DFT results

Calculations on Y2In2Sc4AlGa3N12 (space group C2, No. 5) with GGA-PBE yield an average distance from Al to its 6 nearest neighbors of 2.148 Å and an average distance from Ga to its 6 nearest neighbors of 2.254 Å.
With r²SCAN, we obtain for a neutral Ge vacancy (site 2 of 2) in GeSi2C2Sn (space group P3m1, No. 156) (periodic cell with 48 atoms) a DOS near EF (about ±0.4 eV) of 0.076 states/eV per atom.
With GGA-PBE, we obtain for Sn3Si (space group P-4m2) a V/N of 32 Å3/atom.
With GGA-PBEsol, we obtain for the (010) surface of FeNiB2 (space group Pmn21) (10.4 Å film) (remark: doubtful) a workfunction of 4.5 eV.
With r²SCAN, we obtain for a neutral Hf vacancy in Ti2HfCN2 (space group Imm2, No. 44) (periodic cell with 30 atoms) an average nearest-neighbor outward relaxation at the defect site of 0.068 Å and a greatest distance moved by any host atom of 0.145 Å.
With PET-MAD-S 1.6 (machine-learned potential), we obtain for the In2CTe(11-20) surface (space group R3m, No. 160) (7.9-Å-thick slab) a γ_surf of 0.5 J m⁻².
Calculations on Cu-site Li in CaCu2O3 (space group Pmmn, No. 59) (1 out of 8) with SevenNet-l3i5 (machine-learned potential) yield an energy of substitution of -2.1 eV.
With r²SCAN, we obtain for CdZnTe2 (space group P3m1, No. 156) a unit-cell parameter a of 4.465 Å and a cell length c of 22.14 Å.
Calculations on Pd-site Pt in GdPd2P2 (space group I4/mmm, No. 139) (1 out of 10) with SevenNet-0 (machine-learned potential) yield an energy of substitution of 0.2 eV.
With GGA-PBEsol, we obtain for the TaNbC2(11-20) surface (space group R-3m, No. 166) (7.9-Å-thick slab) a γ_surf of 3.6 J m⁻².
Calculations on neutral antisite Si on the Mg sublattice (site 2 of 2) in Mg2GeSiO6 (space group R3, No. 146) (periodic cell with 40 atoms) with PBEsol0 yield a theoretical energy separation between the highest filled and lowest empty states of 3.787 eV.
With r²SCAN, we obtain for Bi substituting for Ge (3-fold site) in SnSi2CGe2 (space group P3m1) (under -2% of biaxial strain in the (0001) plane (on the ordered crystal's own axes), 1 in 8) an energy of substitution of 2.2 eV.